Computed values

formula & space group & case & method & remark & result \\
\hline
ScAu$_2$Si & Cmcm, no. 63 & (001)-oriented surface, 13.9 Å thick layer & DFT-PBEsol & - & density of states within about 0.2 eV of the Fermi level 0.487 states/eV per atom \\
Ti2NbIn & Fm-3m & (110) surface, 4.6 Å film & DFT-HSE06 & - & density of states within about 0.2 eV of the Fermi level 0.778 states/eV per atom \\
Hf6NO & R-3 & (11-20) surface, 11.0 Å film & r²SCAN+D3(BJ) & - & density of states within about 0.2 eV of the Fermi level 0.697 states/eV per atom \\
Ti$_3$Ta$_2$C$_4$ & C2/m, no. 12 & - & DFT-r2SCAN & - & density of states within about 0.2 eV of the Fermi level 0.304 states/eV per atom \\
MgSc$_3$Pd$_2$ & P4/mmm, no. 123 & (110)-oriented surface, 4.7 Å thick layer & DFT-PBEsol & - & density of states within about 0.2 eV of the Fermi level 1.044 states/eV per atom \\
B2 ScZn & - & - & DFT-r2SCAN & - & density of states within about 0.2 eV of the Fermi level 0.767 states/eV per atom; mean Fermi velocity 4.188 10⁵ m/s \\
Sr2CuGe2 & C2/m & - & DFT (LDA) & - & density of states within about 0.2 eV of the Fermi level 0.496 states/eV per atom \\
TiNbMo$_4$ & Cmmm, no. 65 & (100)-oriented surface, 8.9 Å thick layer & DFT (LDA) & - & density of states within about 0.2 eV of the Fermi level 0.900 states/eV per atom \\
Ba2SnBi2 & Immm & - & r²SCAN+SOC & - & density of states within about 0.2 eV of the Fermi level 0.503 states/eV per atom \\
WMn$_2$Ga & Fm$\bar{3}$m, no. 225 & - & DFT-HSE06 & doubtful: the run may have ended in a false, metastable or unconverged electronic or spin state & density of states within about 0.2 eV of the Fermi level 0.392 states/eV per atom; spin polarisation near the Fermi level -99.92 %; largest spin moment on one atom 0.875 μB \\
LaCo$_2$As$_2$ & I4/mmm, no. 139 & (101)-oriented surface, 3.7 Å thick layer & optB86b-vdW & - & density of states within about 0.2 eV of the Fermi level 0.941 states/eV per atom; spin polarisation near the Fermi level -66.25 %; largest spin moment on one atom 0.414 μB \\
Cu2Al & P-3m1 & (10-10) surface, 14.2 Å film & DFT-HSE06 & doubtful: the cells may differ in a second way, such as a distortion that only some of them made, so their differences needn't come from the stated change & density of states within about 0.2 eV of the Fermi level 0.244 states/eV per atom \\